Computed values

When NbFe4Au in F-43m, no. 216 (on the lattice of ZrFe4Au) is calculated with DFT (r2SCAN), the magnetic moment per atom is 1.5 μB/atom.